Compound; Space group; Case; Theory; Remark; Static relative permittivity; experimental value
hexagonal GaInO₃; -; under uniaxial strain of -1.5% in the [0001] direction; PBEsol; -; 12.5; -
4H-SiC; P6₃mc; at p = 4 GPa; PBEsol; -; 10.5; SiC (4H, P63mc): static permittivity 10 (298 K, undoped)
ordered Hf₀.₅Zr₀.₅O₂; I4̄m2; -; PBEsol; -; 14.5; Hf0.5Zr0.5O2 (alloy): static permittivity 61 (10 nm film, 1 kHz, zero bias, oxygen-deficient (0.1 s ozone dose), mixed orthorhombic/tetragonal, small-signal capacitance)
AlGa₃InP₅; R3m; (0001) plane strained biaxially by +2.25%; PBEsol; doubtful; 13.1; -